Simulation summary

a-InGaZnO (In:Ga:Zn = 10:1:1) with one O atom replaced by N, O site with Ga–O = 1.83 Å, Zn–O = 1.94 Å and In–O = 2.13 Å before defect formation by DD-PBE0 (remark: a learned potential made the glass; not checked against measurements, and a related check on crystals missed; a single hole may be bound too weakly; one site in one model; may include the glass's own relaxation) => (+/0) CTL below the CBM 0.77 eV, (0/-) CTL below the CBM 0.17 eV, (+/0) CTL above the VBM 2.05 eV, (0/-) CTL above the VBM 2.64 eV
vacuum-separated Hf0.5Zr0.5O2 (112) slab containing 8 cation planes and constructed from the tetragonal structure (space group P42/nmc), 2 H2O adsorbed on each side of the slab per 37 Å² cell, Hf and Zr on alternating planes, indexed to a 3.6 × 3.6 × 5.2 Å bulk cell by one-shot HSE06 on r²SCAN+rVV10 orbitals and geometries (remark: this method missed its lab check; it may have no barrier to the lower form; sensitive to the arrangement of H; only metastable; the k-mesh can miss a band edge) => bulk-referenced ionization potential (average of the two surfaces) 7.84 eV
non-crystalline Al2O3 with 7.2 surface OH groups per square nanometer, 1-hexyne adsorbed, 1.11 nm² supercell by r²SCAN+rVV10 (remark: includes a surface proton's move; one patch of a glass that a learned potential made; the slab has a lower form) => Δμ per cell on adsorption (positive for positive end outward) 0.01 e Å, ZPE correction to E_ads 0.04 eV, harmonic adsorption entropy at 250 °C and 1 bar -171 J/(mol K)
rhombohedral Bi2Te3, substitutional C on the Bi site by DFT-HSE06 (remark: spin-orbit coupling matters here, and is left out; a charge may not be stable; this method missed its lab check) => (3+/+) CTL above the VBM 0.02 eV, (3+/+) CTL below the CBM 0.81 eV
SiH2Cl2 adsorbed at the Si-terminated (011) face of MnP-structured RhSi, with axes b < a < c by detailed balance with unit sticking on rev-vdW-DF2 (remark: this method missed its lab check on binding energies; some starts fell apart, so it may be short-lived) => lg(k_des/s⁻¹) at T = 200 °C 11.2, lg(k_des/s⁻¹) at T = 300 °C 11.9, lg(k_des/s⁻¹) at T = 400 °C 12.3
hydrogen adatom layer on the silicon-terminated Mo5Si3(110) surface, surface cell area 1.01 nm² by harmonic free energies on r²SCAN+rVV10//rev-vdW-DF2 (remark: not checked against measurements; rough, and ignores reactions) => thermodynamic equilibrium coverage (T = 200 °C, p = 10 Pa H2) 1.0 per nm², thermodynamic equilibrium coverage (T = 300 °C, p = 10 Pa H2) 0.0 per nm², thermodynamic equilibrium coverage (T = 400 °C, p = 10 Pa H2) 0.0 per nm²
gas-phase H2 activation by Rh(acac)(cod) leading to the oxidative addition product RhH2(acac)(cod), acac: acetylacetonate, cod: 1,5-cyclooctadiene by PW6B95-D3(BJ)//ωB97X-D3(BJ) (remark: the same calculation in ωB97M-V missed its lab check on transition metals' reaction enthalpies; a species has a lower, rearranged form) => enthalpy change from reactants to products at 298 K 65.5 kJ mol⁻¹
aqueous Sn-O scission with OH⁻ as the etching species (Sn(OH)3-OSn(OH)3 cluster for SnO2), no further explicit waters, etchant at 1 mol/L, hydrolysis by ωB97M-V/C-PCM//B3LYP-D4 (remark: this method missed its lab check; the change with temperature is unreliable; the metal has fewer neighbors than in many solids, so may react far more easily than its film; the metal may hold too few waters; with so few waters the separated reactants lie too high, so the etchant seems too reactive; ωB97M-V's barriers on metals are below measured ones; forms with a further bridge, which can be much lower, were left out) => log10(k_Eyring/s⁻¹) per bond at 80 °C with 1 mol/L etchant -3.9
N2 adsorbed on the Si-terminated TiSi(210) surface (b < c < a) by rev-vdW-DF2 (remark: this method missed its lab check) => adsorption energy E_ads (negative = bound) -0.69 eV, formation energy relative to NH3(g) and H2(g) 1.00 eV
gas-phase reaction Ir(allyl)(CO)2 + NH3 → Ir(NH2)(CO)2 + propene by transition-state theory on CCSD(T)//PBE0-D3(BJ) (remark: not checked against measurements; the saddle lies below the separated products; the barrier from the reactants' complex may be much higher) => log10 of the pseudo-first-order rate constant in s⁻¹ at 100 Pa of co-reactant and 200 °C -4.9, log10 of the pseudo-first-order rate constant in s⁻¹ at 100 Pa of co-reactant and 300 °C -3.6, log10 of the pseudo-first-order rate constant in s⁻¹ at 100 Pa of co-reactant and 400 °C -2.7
monoclinic Ga2O3, vacancy–C complex (V_O–C_O), charge +1, spin 1/2, on the O site with 3 Ga at a mean 1.91 Å and the O site with 4 Ga at a mean 2.01 Å, about Cs symmetry, nucleus: Ga with 4 O at 1.88 to 2.17 Å and 1 C at 1.91 Å, 1.91 Å from the atom with the most spin, mean of 2 alike by DFT-HSE06 (remark: this charge is never the stable one) => e²qQ/h for ⁶⁹Ga -59.5 MHz, asymmetry parameter η 0.19, ∫(ρ↑ − ρ↓) dV over the atom's Voronoi cell 0.000 electrons, local s-channel spin population (PAW-sphere projection) -0.011 electrons, l = 1 component of the spin population in the atom's PAW sphere -0.004 electrons, integrated d spin density inside the atomic PAW sphere 0.009 electrons
Si3N4 (P63/m, hexagonal), β-Si3N4 structure, uniaxial strain perpendicular to (11-20), in-plane lattice parameters fixed by DFT-PBEsol => true axial stress σt under 24% tensile strain 48.4 GPa
gaseous tetracarbonylnickel (Ni(CO)4), Ni atom (bonded to 4 C), free molecule by r²SCAN on r²SCAN+rVV10 geometries => ground-state partial charge on Ni from Bader analysis 0.51 e, Bader charge on core-ionised Ni, counting the hole's positive charge 0.61 e
dissociation Al(C2H5)(acac)* → Al(C2H5)* + acac* on the Al/Ir-terminated IrAl(110) surface, acac: acetylacetonate by harmonic transition-state theory on optB88-vdW//rev-vdW-DF2 (remark: the same calculation in rev-vdW-DF2 missed its lab check on barriers; the saddle has no imaginary mode on a rigid slab; the surface itself rearranges; a much lower path may exist) => log10 k_fwd (s⁻¹) at 200 °C -0.2, log10 k_fwd (s⁻¹) at 300 °C 2.2, log10 k_fwd (s⁻¹) at 400 °C 3.9, log10 of the reverse rate coefficient in s⁻¹ per surface site at 300 °C, for unit coverages of the reacting species 9.2
interstitial hydrogen in amorphous InGaZnO4, 168-atom cell, configuration 2 by DFT-r2SCAN (remark: a learned potential made the glass; not checked against measurements) => ⟨E⟩ over all O sites minus E of the most stable configuration found, charge state +1 0.80 eV, standard deviation of the energy over all O sites, charge +1 0.40 eV
MoS2 in the monolayer limit, one impact of a neutral 25 eV Ar atom, incident along the normal, on a line that passes 0.98 Å from S at the top and 1.12 Å from Mo 1.6 Å below the top, slab at 0 K, depths below the host's highest atom, negative above it by r²SCAN molecular dynamics (remark: one trajectory, not a mean) => ΔE_pot(t = 703.7 fs) 8.87 eV
gas-phase reaction CH2CHCCH → CHCHCCH + H by r²SCAN-D4//PBE0-D3(BJ) (remark: not checked against measurements) => molar enthalpy of reaction at 298 K 451.4 kJ mol⁻¹
gas-phase dissociation TiCpH2 → TiCpH + H by PBE0-D3(BJ)//ωB97X-D3(BJ) (remark: not checked against measurements) => bond dissociation energy (BDE) at 0 K 2.31 eV
gaseous CrOF3, name: trifluorooxochromium by CCSD(T)//ωB97X-D3(BJ) (remark: not checked against measurements; a large triples correction) => vertical IP 11.28 eV, adiabatic ionisation energy 11.01 eV, EA_vert 3.08 eV, adiabatic electron affinity (AEA) 3.80 eV
transition state in the aqueous cleavage of the Al-O bond of [Al(H2O)5-OH2]³⁺ by water, 3 further explicit waters, in pure water, water exchange; at this point: Al-O breaks by B3LYP-D4/C-PCM (remark: continuum solvation is poor at so high a charge) => d(Al–O) for the bond to the leaving group 2.899 Å, imaginary frequency (absolute value) 95 cm^-1
Si-I, C in an interstitial position, charge 0, C2v symmetry, local vibrational mode: the highest of 2 by DFT-r2SCAN => ¹²C→¹³C isotope shift of the harmonic frequency for the defect's C atom -30.8 cm^-1
Pd2Si (P-62m, hexagonal), 0.2 at.% Pd-rich by RPBE + transition-state theory with r²SCAN vibrations (remark: the same calculation in r2SCAN missed its lab check on diffusion in compounds; the vibrations may not be converged with the k-points; the crystal distorts easily, so it may depend on the cell; may be far off, as the crystal is nearly unstable; a lower path may exist) => lg(D⊥c/(cm²/s)) of Pd, net-transport non-tracer diffusivity, T = 100 °C -11.7, lg(D⊥c/(cm²/s)) of Pd, net-transport non-tracer diffusivity, T = 300 °C -9.9, lg(D⊥c/(cm²/s)) of Pd, net-transport non-tracer diffusivity, T = 400 °C -9.4
RuAl (Pm-3m), randomly placed Ru vacancies, 6.1 per 100 lattice sites, or 12% of the Ru sites by r²SCAN on PBEsol geometries => electronic density of states at the Fermi energy, N(EF) 0.71 states/(eV atom)
adsorbate-free amorphous HfO2, ligand transfer O* + COCl2 → O-COCl* + Cl*, which hands Cl to a top Hf atom (originally bonded to 5 O), 1.19 nm² surface cell by transition-state theory on ωB97M-V//r²SCAN+rVV10 (remark: not checked against measurements; one patch of a glass that a learned potential made) => log10(k/s⁻¹) from the adsorbed state at 150 °C 6.4, log10(k/s⁻¹) from the adsorbed state at 250 °C 7.6, log10(k/s⁻¹) from the adsorbed state at 350 °C 8.5